- AlAsS4 (I-4): WC calculated band gap 1.71 eV
- W3SiO8 (C222): HSE calculated band gap 0.00 eV